When Sb on the P site ($\mathrm{Sb_{P}}$) in GaP (1 × 10²⁰ neutral defects per cubic centimeter) is calculated with PBEsol (partly with r2SCAN force constants) + T-matrix and Boltzmann transport (remark: the same calculation in r2SCAN missed its lab check), the lattice contribution to thermal conductivity at room temperature including boundary scattering with L$_{b}$ = 20 nm is 6.55 W/m·K, the lattice contribution to thermal conductivity at room temperature including boundary scattering with L$_{b}$ = 100 nm is 13.6 W/m·K and the lattice contribution to thermal conductivity at room temperature including boundary scattering with L$_{b}$ = 1000 nm is 24.2 W/m·K.
When Ga on the Sn site ($\mathrm{Ga_{Sn}}$) in cassiterite (SnO$_{2}$) (direction-averaged, q = -1, n$_{def}$ = 1e20 cm⁻³, carrier-phonon scattering not included) is calculated with PBEsol (partly with r2SCAN force constants) + T-matrix and Boltzmann transport (remark: the same calculation in r2SCAN missed its lab check on dopants that give free carriers), the κ$_{L}$ (300 K, defect mass perturbation only) is 36.0 W/m·K.
When a Bi-for-Al substitution in sapphire (Al2O3) (neutral, 1e20 defects/cm³, averaged over directions) is calculated with PBEsol (partly with r2SCAN force constants) + T-matrix and Boltzmann transport (remark: the same calculation in r2SCAN missed its lab check; may not be converged in the phonon mesh), the κ$_{L}$ (300 K, defect mass perturbation only) is 25.5 W/m·K and the lattice thermal conductivity at room temperature with defect scattering from force-constant changes only is 29.2 W/m·K.
When Br on C's site in 3C-SiC (space group F-43m) (charge +3, no free-carrier scattering, 1e20 defects/cm³) is calculated with HSE06 (partly with r2SCAN force constants) + T-matrix and Boltzmann transport (remark: the same calculation in r2SCAN missed its lab check on dopants that give free carriers; the defect's scattering is probably a little low; may not be converged in the phonon mesh; from a small supercell, whose images affect the defect strongly), the lattice thermal conductivity at room temperature with defect scattering from force-constant changes only is 310 W/m·K.
We ran PBEsol (partly with r2SCAN force constants) + T-matrix and Boltzmann transport on Fe on the B site ($\mathrm{Fe_{B}}$) in BN (space group F$\bar{4}$3m, no. 216) (charge q = 0, 2S = 5) (remark: the same calculation in r2SCAN missed its lab check; leaves out scattering by the defect's spin or reorientation) and found that its κ$_{ph}$ (T = 300 K, n$_{def}$ = 1 × 10¹⁷ cm⁻³) is 864 W/m·K, its lattice thermal conductivity κ$_{L}$ (300 K, 1e18 defects/cm³) is 832 W/m·K, its phonon contribution to the thermal conductivity at room temperature with 1 × 10¹⁹ defects per cm³ is 685 W/m·K, its κ$_{ph}$ (T = 300 K, N$_{def}$ = 1 × 10²⁰ cm⁻³) is 357 W/m·K and its lattice thermal conductivity at room temperature for a defect concentration of 1 × 10²¹ cm⁻³ is 113 W/m·K.
When P on Ga's site in beta-Ga2O3 (space group C2/m) (tetrahedral Ga site, charge +2, no free-carrier scattering, 1e20 defects/cm³, axes b < c < a) is calculated with HSE06 (partly with r2SCAN force constants) + T-matrix and Boltzmann transport (remark: the same calculation in r2SCAN missed its lab check on dopants that give free carriers; the defect's scattering is probably a little low), the lattice contribution to the thermal conductivity parallel to a at room temperature is 10.4 W/m·K, the lattice contribution to the thermal conductivity along [010] at room temperature is 16.2 W/m·K and the lattice contribution to the thermal conductivity normal to both the a and b axes at room temperature is 14.3 W/m·K.
We ran PBEsol (partly with r2SCAN force constants) + T-matrix and Boltzmann transport on Cl in an interstitial position ($\mathrm{Cl_{i}}$) in AlN (q = +1, defect density 1×10²⁰ cm⁻³, without phonon-carrier scattering) (remark: the same calculation in r2SCAN missed its lab check on dopants that give free carriers; the defect's scattering is probably a little low) and found that its 300 K lattice thermal conductivity k$_{⊥c}$ is 129 W/m·K and its c-axis lattice thermal conductivity κ$_{L}$ at room temperature is 120 W/m·K.
When S on the As site ($\mathrm{S_{As}}$) in GaAs (q = +1, defect density 1×10²⁰ cm⁻³, without phonon-carrier scattering) is calculated with r2SCAN + T-matrix and Boltzmann transport (remark: this method missed its lab check on dopants that give free carriers), the κ$_{L}$ (300 K, defect mass perturbation only) is 38.7 W/m·K.
We ran r2SCAN + T-matrix and Boltzmann transport on C on O's site in wurtzite ZnO (space group P63mc) (neutral, 2 unpaired electrons, 1e20 defects/cm³, averaged over directions) (remark: this method missed its lab check; leaves out scattering by the defect's spin or reorientation; the change in the bonds probably reaches beyond the atoms calculated) and found that its κ$_{L}$ (300 K, defect mass perturbation only) is 48.0 W/m·K and its lattice thermal conductivity at room temperature with defect scattering from force-constant changes only is 35.9 W/m·K.
When F in an interstitial position ($\mathrm{F_{i}}$) in MgO (q = -1, without phonon-carrier scattering) is calculated with PBEsol (partly with r2SCAN force constants) + T-matrix and Boltzmann transport (remark: the same calculation in r2SCAN missed its lab check on dopants that give free carriers; the defect's scattering is probably a little low; may not be converged in the phonon mesh), the κ$_{ph}$ (T = 300 K, n$_{def}$ = 1 × 10¹⁷ cm⁻³) is 54.2 W/m·K, the lattice thermal conductivity κ$_{L}$ (300 K, 1e18 defects/cm³) is 53.7 W/m·K, the phonon contribution to the thermal conductivity at room temperature with 1 × 10¹⁹ defects per cm³ is 50.2 W/m·K, the κ$_{ph}$ (T = 300 K, N$_{def}$ = 1 × 10²⁰ cm⁻³) is 35.6 W/m·K and the lattice thermal conductivity at room temperature for a defect concentration of 1 × 10²¹ cm⁻³ is 15.4 W/m·K.
We ran r2SCAN + T-matrix and Boltzmann transport on Zn on the Al site ($\mathrm{Zn_{Al}}$) in AlAs (q = -1, defect density 1×10²⁰ cm⁻³, without phonon-carrier scattering) (remark: this method missed its lab check on dopants that give free carriers; the defect's scattering is probably a little low) and found that its lattice thermal conductivity at room temperature with defect scattering from force-constant changes only is 75.8 W/m·K.
We ran HSE06 (partly with r2SCAN force constants) + T-matrix and Boltzmann transport on interstitial Li in ZnInGaO4 (space group R3m) (ordered model, charge +1, no free-carrier scattering, 1e20 defects/cm³, averaged over directions) (remark: the same calculation in r2SCAN missed its lab check on dopants that give free carriers; the defect's scattering is probably a little low; the real, disordered material conducts heat much less well) and found that its lattice contribution to thermal conductivity at room temperature including boundary scattering with L$_{b}$ = 20 nm is 5.26 W/m·K, its lattice contribution to thermal conductivity at room temperature including boundary scattering with L$_{b}$ = 100 nm is 9.11 W/m·K and its lattice contribution to thermal conductivity at room temperature including boundary scattering with L$_{b}$ = 1000 nm is 15.5 W/m·K.
We ran PBEsol (partly with r2SCAN force constants) + T-matrix and Boltzmann transport on F on N's site in wurtzite GaN (space group P63mc) (charge +2, no free-carrier scattering, 1e20 defects/cm³) (remark: the same calculation in r2SCAN missed its lab check on dopants that give free carriers; the defect's scattering is probably a little low) and found that its 300 K lattice thermal conductivity k$_{⊥c}$ is 116 W/m·K and its c-axis lattice thermal conductivity κ$_{L}$ at room temperature is 107 W/m·K.
We ran PBEsol (partly with r2SCAN force constants) + T-matrix and Boltzmann transport on S on the O site ($\mathrm{S_{O}}$) in m-HfO$_{2}$ (neutral defect at a three-coordinate O site, S displaced from the site on relaxation, 1×10²⁰ defects per cm³, isotropic average) (remark: the same calculation in r2SCAN missed its lab check; the host's anharmonic force constants fit less well than usual) and found that its lattice contribution to thermal conductivity at room temperature including boundary scattering with L$_{b}$ = 20 nm is 4.71 W/m·K, its lattice contribution to thermal conductivity at room temperature including boundary scattering with L$_{b}$ = 100 nm is 7.18 W/m·K and its lattice contribution to thermal conductivity at room temperature including boundary scattering with L$_{b}$ = 1000 nm is 9.98 W/m·K.
We ran PBEsol (partly with r2SCAN force constants) + T-matrix and Boltzmann transport on Mg in an interstitial position ($\mathrm{Mg_{i}}$) in zinc-blende BP (q = +2, without phonon-carrier scattering) (remark: the same calculation in r2SCAN missed its lab check on dopants that give free carriers; from a small supercell, whose images affect the defect strongly) and found that its κ$_{ph}$ (T = 300 K, n$_{def}$ = 1 × 10¹⁷ cm⁻³) is 495 W/m·K, its lattice thermal conductivity κ$_{L}$ (300 K, 1e18 defects/cm³) is 486 W/m·K, its phonon contribution to the thermal conductivity at room temperature with 1 × 10¹⁹ defects per cm³ is 424 W/m·K, its κ$_{ph}$ (T = 300 K, N$_{def}$ = 1 × 10²⁰ cm⁻³) is 242 W/m·K and its lattice thermal conductivity at room temperature for a defect concentration of 1 × 10²¹ cm⁻³ is 95.7 W/m·K.
We ran HSE06 (partly with r2SCAN force constants) + T-matrix and Boltzmann transport on Mn on the In site ($\mathrm{Mn_{In}}$) in InP (-1 charge state with 5 unpaired e⁻, excluding scattering by free carriers) (remark: the same calculation in r2SCAN missed its lab check on dopants that give free carriers; the defect's scattering is probably a little low; leaves out scattering by the defect's spin or reorientation; the change in the bonds probably reaches beyond the atoms calculated) and found that its κ$_{ph}$ (T = 300 K, n$_{def}$ = 1 × 10¹⁷ cm⁻³) is 71.6 W/m·K, its lattice thermal conductivity κ$_{L}$ (300 K, 1e18 defects/cm³) is 70.9 W/m·K, its phonon contribution to the thermal conductivity at room temperature with 1 × 10¹⁹ defects per cm³ is 64.8 W/m·K, its κ$_{ph}$ (T = 300 K, N$_{def}$ = 1 × 10²⁰ cm⁻³) is 40.4 W/m·K and its lattice thermal conductivity at room temperature for a defect concentration of 1 × 10²¹ cm⁻³ is 16.6 W/m·K.
When Pt in an interstitial position ($\mathrm{Pt_{i}}$) in Si (neutral charge state) is calculated with r2SCAN + T-matrix and Boltzmann transport (remark: this method missed its lab check; rough, as an atom is too loosely held to be harmonic), the κ$_{ph}$ (T = 300 K, n$_{def}$ = 1 × 10¹⁷ cm⁻³) is 163 W/m·K, the lattice thermal conductivity κ$_{L}$ (300 K, 1e18 defects/cm³) is 153 W/m·K, the phonon contribution to the thermal conductivity at room temperature with 1 × 10¹⁹ defects per cm³ is 119 W/m·K and the κ$_{ph}$ (T = 300 K, N$_{def}$ = 1 × 10²⁰ cm⁻³) is 50.9 W/m·K.
We ran r2SCAN + T-matrix and Boltzmann transport on Nb on C's site in C (space group Fd-3m) (charge -1, 2 unpaired electrons, no free-carrier scattering) (remark: this method missed its lab check on dopants that give free carriers; leaves out scattering by the defect's spin or reorientation; rough, as it's largely extrapolated to long waves) and found that its lattice thermal conductivity at room temperature for a defect concentration of 1 × 10²¹ cm⁻³ is 113 W/m·K.
We ran HSE06 (partly with r2SCAN force constants) + Boltzmann transport (3- and 4-phonon scattering) on cubic BAs (space group F$\bar{4}$3m, no. 216) (remark: only informally compared with measurements) and found that its lattice thermal conductivity κ$_{pure}$ at room temperature (no phonon-isotope scattering) is 1950 W/m·K.
When Sn on the Si site ($\mathrm{Sn_{Si}}$) in β-Si$_{3}$N$_{4}$ (1 × 10²⁰ neutral defects per cubic centimeter) is calculated with HSE06 (partly with r2SCAN force constants) + T-matrix and Boltzmann transport (remark: the same calculation in r2SCAN missed its lab check; may not be converged in the phonon mesh; this method makes the pure crystal's conductivity far too high), the 300 K lattice thermal conductivity k$_{⊥c}$ is 54.6 W/m·K and the c-axis lattice thermal conductivity κ$_{L}$ at room temperature is 98.6 W/m·K.
When B on the In site ($\mathrm{B_{In}}$) in bixbyite In$_{2}$O$_{3}$ (boron shifted to an interstitial-like position next to the vacated C2 indium site, uncharged defect) is calculated with PBEsol (partly with r2SCAN force constants) + T-matrix and Boltzmann transport (remark: the same calculation in r2SCAN missed its lab check; rough, as it's largely extrapolated to long waves), the lattice thermal conductivity at room temperature for a defect concentration of 1 × 10²¹ cm⁻³ is 4.31 W/m·K.
We ran PBEsol (partly with r2SCAN force constants) + T-matrix and Boltzmann transport on interstitial Al in zinc-blende GeSi (space group F-43m) (ordered model, charge +1, no free-carrier scattering) (remark: the same calculation in r2SCAN missed its lab check on dopants that give free carriers; from a small supercell, whose images affect the defect strongly; the real, disordered material conducts heat much less well) and found that its κ$_{ph}$ (T = 300 K, n$_{def}$ = 1 × 10¹⁷ cm⁻³) is 109 W/m·K, its lattice thermal conductivity κ$_{L}$ (300 K, 1e18 defects/cm³) is 107 W/m·K, its phonon contribution to the thermal conductivity at room temperature with 1 × 10¹⁹ defects per cm³ is 97.6 W/m·K, its κ$_{ph}$ (T = 300 K, N$_{def}$ = 1 × 10²⁰ cm⁻³) is 61.8 W/m·K and its lattice thermal conductivity at room temperature for a defect concentration of 1 × 10²¹ cm⁻³ is 26.6 W/m·K.